DFT results

Calculations on orthorhombic ordered Ge0.5Sn0.25Si0.25O2 in #47 with MACE-MPA-0+D3(BJ) (machine-learned potential) yield a ΔHf of -2.07 eV per atom. With GGA-PBEsol, we obtain for rhombohedral ordered Sc0.6In0.2Al0.2N in #160 ((10-10)-plane biaxial strain: +0.75%) (remark: doubtful) a CBM effective mass of 0.45 mₑ. With HISS, we obtain for cubic TiFe4Ir in #216 (up-up-down-down antiferromagnetic order) (remark: doubtful) an energy referenced to the calculation started from parallel spins of 569.8 meV per Fe atom. With optPBE-vdW, we obtain for orthorhombic Ba2CuP2 in #36 (+4.5% shear, axes [100] and [001]) an electronic DOS in a window of about ±0.2 eV centered on the Fermi energy of 0.619 states/eV per atom. Calculations on monoclinic TaRe2S3Se3 in #8 with r²SCAN+D3(BJ) yield an electronic DOS in a window of about ±0.2 eV centered on the Fermi energy of 0.381 states/eV per atom. Calculations on Zr3Ga4 in Immm (+1% biaxial strain in the (001) plane, other dimensions held) with GGA-PBEsol yield a computed E_gap of 0.00 eV. With HSE06+D3, we obtain for triclinic C2H6N10S2 in #2 a volume of 10.7 Å^3/atom. With HISS, we obtain for rhombohedral Ba2PtCu in #160 a volume of 38.1 Å^3/atom.